Calculations on Hf3RhSi3 [Cmcm, No. 63] with DFT (r2SCAN) yield a nearest neighbours (Rh–Si) of 2.37 Å, a nearest neighbours (Si–Si) of 2.39 Å and a nearest neighbours (Hf–Si) of 2.71 Å.
With DFT (r2SCAN), we obtain for Rh3Ir7 [C2/m, No. 12] an elastic constant (C44) of 254 GPa, an elastic constant (C55) of 181 GPa, an elastic constant (C66) of 252 GPa, an elastic constant (C15) of 28.7 GPa, an elastic constant (C25) of 0.8 GPa and an elastic constant (C35) of -31.5 GPa.